Crystal  Functional  Remark  Distance to the nearest Mo atom (at the easiest hop's saddle) [Å]  Height above the clean surface's outermost atom (at the easiest hop's saddle) [Å]  Bader charge (at the easiest hop's saddle) [e]  Magnitude of its Hirshfeld spin moment (at the easiest hop's saddle) [μB]
isolated Co adatom on Mo(100)  DFT-PBEsol  functionals disagree on its spin  2.31  0.54  -0.51  0.00